{"formula": "RuNi3CuAl5", "sg": "P4mm, #99", "xc": "DFT (r2SCAN)", "formation energy per atom [eV/atom]": -0.63}
{"formula": "GeSiN2O", "sg": "Cc, #9", "xc": "DFT (LDA)", "effective mass of electrons [mₑ]": 0.47}
{"formula": "La2ScTa", "sg": "Pmm2, #25", "xc": "DFT-PBE", "mean density of states in a window of roughly ±0.2 eV centred on E_F [states/eV per atom]": 1.279}
{"formula": "PbZnSeTe", "sg": "P3m1, #156", "case": "on the lattice of PbCdSeTe", "xc": "DFT-PBE", "remark": "doubtful", "mean electronic dielectric constant ε_∞": 8.726, "mean long-wavelength refractive index": 2.954}
{"formula": "SrTiSi2", "sg": "Pmc21, #26", "xc": "DFT-PBEsol", "formation energy per atom [eV/atom]": -0.34}
{"formula": "GeSi2", "sg": "Cm", "case": "+1.5% uniaxial strain along [001]", "xc": "PET-OMat-S (machine-learned potential)", "cell volume per atom [Å³/atom]": 21.6}
{"formula": "B1 InP", "xc": "PBE+rVV10L", "calculated electronic band gap [eV]": 0.00, "experimental value": "InP (F-43m): band gap 1.3 eV (p-type)"}
{"formula": "InGaO3 II", "case": "-3% biaxial strain in the (11-20) plane", "xc": "DFT (LDA)", "out-of-plane strain ε_⊥ for the (11-20) orientation [%]": 3.497}